amorphous InGaZnO4 generated with a cooling rate of 3 K/ps, Ga atom (bonded to 4 O at 1.83 to 1.88 Å) (the higher in coupling of 2 such), quenched sample no. 7, free of defects by HSE06 on r²SCAN geometries (remark: such values missed their lab check; a learned potential made the glass) -> ⁷¹Ga quadrupolar coupling constant C_Q 19.0 MHz